formula & system & theory & remark & log10 of the reaction probability per collision from the gas (300 °C, if the layer doesn't block it) \\
\hline
the reaction SiCl4* → SiCl3* + Cl* on Si-terminated tetragonal MoSi2(112) precovered with 8.1 Cl per nm² & 1.24 nm² cell & harmonic transition-state theory on optB88-vdW//rev-vdW-DF2 & the same calculation in rev-vdW-DF2 missed its lab check on clean surfaces' barriers; the layer has a lower arrangement that the search missed; the saddle has no imaginary mode on a rigid slab; the surface itself rearranges; the layer rearranges into a higher form than its reference, and a lower one may exist; may include a further rebuilding of the surface; the saddle is mainly another motion than the bond's breaking; may be too fast, as any rise to the separated fragments isn't counted & -21.5 \\
the reaction CH3OH* → CH3O* + H* on Rh(211) precovered with 1.7 acac per nm² & 1.78 nm² cell, acac: acetylacetonate & harmonic transition-state theory on rev-vdW-DF2 & this method missed its lab check on clean surfaces' barriers; the barrier may be too high, as the path starts above the reactants' lowest state; any barrier to entering the layer is left out & -0.4 \\
I abstraction from CH3CH2I* forming C2H5* and I* on Ir(111) functionalized with 3.1 acac per nm² & 1.61 nm² cell, acac: acetylacetonate & harmonic transition-state theory on RPBE//rev-vdW-DF2 & the layer has a lower arrangement that the search missed; the layer rearranges into a higher form than its reference, and a lower one may exist; the search may have missed a lower arrangement of the layer; further bonds break past the saddle & -29.3 \\
(CH3)3CNH2* → CH3C(CH2)(CH3)NH2* + H* on Ru(0001) with 1.9 nm⁻² of preadsorbed 1,3-cyclohexadiene & 1.59 nm² cell, chd: 1,3-cyclohexadiene & harmonic transition-state theory on RPBE//rev-vdW-DF2 & any barrier to entering the layer is left out; may be too fast, as any rise to the separated fragments isn't counted & -15.1 \\
the reaction SiH3Cl* → SiH3* + Cl* on Si-terminated TaSi2(10-12) precovered with 3.9 N(CH3)2 per nm² & 1.53 nm² cell & harmonic transition-state theory on RPBE//rev-vdW-DF2 & the layer rearranges into a higher form than its reference, and a lower one may exist & -24.0 \\
reaction Al(C2H5)3* → Al(C2H5)2* + C2H5* on Al-terminated γ-TiAl(110) precovered with 6.6 C2H5 per nm² & slab area 1.37 × 10⁻¹⁴ cm² per cell & harmonic transition-state theory on RPBE//rev-vdW-DF2 & the barrier may be too high, as the path starts above the reactants' lowest state; the saddle has no imaginary mode on a rigid slab; the surface itself rearranges; the layer rearranges into a higher form than its reference, and a lower one may exist; may include a further rebuilding of the surface; may be too fast, as any rise to the separated fragments isn't counted & -58.5 \\
reaction SiH2I2* → SiHI2* + H* on Si-terminated IrSi(011) (axes b < a < c) precovered with 2.5 CH2CHCH2 per nm² & slab area 1.57 × 10⁻¹⁴ cm² per cell & harmonic transition-state theory on RPBE//rev-vdW-DF2 & - & -14.8 \\
HCOOH* dissociation into HCO* and OH* on Mo(321) with 1.2 preadsorbed C6H6 per nm² & slab area 1.67 × 10⁻¹⁴ cm² per cell & harmonic transition-state theory on r²SCAN+rVV10//rev-vdW-DF2 & the same calculation in rev-vdW-DF2 missed its lab check on clean surfaces' barriers; any barrier to entering the layer is left out & 0.0 \\